{"compound": "4H-SiC", "system": "complex formed by a Cl-on-C substitution and an Al-on-Si substitution (Cl_C–Al_Si), 4H polytype, charge +1, spin 1/2, on the hexagonal site of C and the hexagonal site of Si, about Cs symmetry, nucleus: C with 4 Si at 1.83 to 1.91 Å, 1.83 Å from the atom with the most spin", "method": "DFT-HSE06", "¹³C Fermi contact term a [MHz]": 27.8, "¹³C anisotropic hyperfine parameter b (A∥ = a + 2b) [MHz]": 1.50, "net unpaired spin inside the atomic Voronoi polyhedron [electrons]": 0.028, "site-projected net spin of s character (PAW sphere) [electrons]": 0.004, "p-orbital spin population in the atom's PAW sphere [electrons]": 0.002}